Calculated properties

At the DFT (PBEsol) level, BaLaO (P4/nmm) shows a formation energy of -1.85 eV per atom.